Calculated properties

compound, space group, system, theory, remark, result
Cd5SSeTe3, "Cm, monoclinic", -, r2SCAN+SOC, -, effective mass of electrons 0.09 m_0
InBiO2, R-3m, "Cd substituting for In, 1 in 7", OFR2, doubtful: it includes the strain energy of another functional's geometry, substitution energy E_sub 1.06 eV
Ti5In2Bi, "I4/mmm, tetragonal", "(100) facet, thickness t = 6.3 Å", r2SCAN+rVV10, -, workfunction 4.19 eV
PbSb2O6-type MnSb2O6, -, "(11-20) facet, thickness t = 10.4 Å", PBEsol, -, maximum atom-resolved spin moment 4.271 μB